We ran HSE06 on the (100) surface plane of Pd₃Ni (I4/mmm, no. 139) (5.7 Å thick film) (remark: doubtful: it includes the strain energy of another functional's geometry) and found that its surface energy σ is 1.3 J/m^2.